{"compound": "LaScPd6", "space_group": "P4/mmm", "system": "neutral palladium monovacancy (next to 8 Pd and 4 Sc), 32-atom cell", "method": "r²SCAN", "DOS within ~0.4 eV of EF [states/eV per atom]": 0.335}